Calculated properties

the gas-phase dissociative electron attachment e⁻ + MoMe2 → MoMe + CH3⁻ by PBE0-D3(BJ)//ωB97X-D3(BJ) (remark: not checked against measurements) => thermodynamic threshold energy at 0 K 2.36 eV
gas-phase dissociative electron attachment e⁻ + SnMe2F2 → SnMe2F + F⁻ by ωB97M-V//ωB97X-D3(BJ) (remark: not checked against measurements) => thermodynamic threshold energy at 0 K 1.86 eV
gas-phase dissociative ionization e⁻ + AlMe3(SMe2) → AlMe3⁺ + Me2S + 2 e⁻ by B2GP-PLYP-D3(BJ)//ωB97X-D3(BJ) (remark: not checked against measurements) => thermodynamic threshold energy at 0 K 9.59 eV
ion-pair dissociation of gaseous LuI into Lu⁺ and I⁻ by electron impact by PBE0-D3(BJ)//ωB97X-D3(BJ) (remark: not checked against measurements) => thermodynamic threshold energy at 0 K 6.53 eV
gas-phase dissociative electron attachment e⁻ + Te(tBu)2 → Te(tBu) + tBu⁻ by ωB97M-V//ωB97X-D3(BJ) (remark: not checked against measurements) => thermodynamic threshold energy at 0 K 2.03 eV
gas-phase dissociative ionization e⁻ + SiF4(py) → SiF4⁺ + pyridine + 2 e⁻, py: pyridine by ωB97M-V//ωB97X-D3(BJ) (remark: not checked against measurements) => thermodynamic threshold energy at 0 K 15.52 eV
gas-phase dissociative ionization e⁻ + Li(MeCp) → Li⁺ + MeCp + 2 e⁻ by ωB97M-V//ωB97X-D3(BJ) (remark: not checked against measurements) => thermodynamic threshold energy at 0 K 8.89 eV
the gas-phase dissociative ionization e⁻ + GaCpMe → GaCp + CH3⁺ + 2 e⁻ by B2GP-PLYP-D3(BJ)//ωB97X-D3(BJ) (remark: not checked against measurements) => thermodynamic threshold energy at 0 K 10.00 eV
the gas-phase dissociative ionization e⁻ + InMe(OH2) → InMe⁺ + H2O + 2 e⁻ by ωB97M-V//ωB97X-D3(BJ) (remark: not checked against measurements) => thermodynamic threshold energy at 0 K 7.64 eV
the gas-phase ion-pair formation e⁻ + BiF3 → BiF2⁺ + F⁻ + e⁻ by ωB97M-V//ωB97X-D3(BJ) (remark: not checked against measurements) => thermodynamic threshold energy at 0 K 9.77 eV
the gas-phase dissociative ionization e⁻ + PH2(NEtMe) → PH(NEtMe) + H⁺ + 2 e⁻ by CCSD(T)//ωB97X-D3(BJ) (remark: not checked against measurements) => thermodynamic threshold energy at 0 K 16.73 eV
gas-phase ion-pair formation e⁻ + Al(NEt2) → Al⁻ + NEt2⁺ (rearranged) + e⁻ by ωB97M-V//ωB97X-D3(BJ) (remark: not checked against measurements) => thermodynamic threshold energy at 0 K 8.51 eV
the gas-phase dissociative electron attachment e⁻ + ZnMe(NMe2) → ZnMe⁻ + NMe2 by PBE0-D3(BJ)//ωB97X-D3(BJ) (remark: not checked against measurements) => thermodynamic threshold energy at 0 K 2.05 eV
dissociative (e,2e) reaction of gas-phase InCl2Br leading to neutral InCl2 and the Br⁺ ion by ωB97M-V//ωB97X-D3(BJ) (remark: not checked against measurements) => thermodynamic threshold energy at 0 K 14.84 eV
the gas-phase dissociative electron attachment e⁻ + RuI3 → RuI2⁻ + I by B2GP-PLYP-D3(BJ)//ωB97X-D3(BJ) (remark: not checked against measurements) => thermodynamic threshold energy at 0 K -1.14 eV
dissociative electron attachment to gas-phase Ge(NH2)4 forming NH2⁻ and Ge(NH2)3 by PBE0-D3(BJ)//ωB97X-D3(BJ) (remark: not checked against measurements) => thermodynamic threshold energy at 0 K 3.07 eV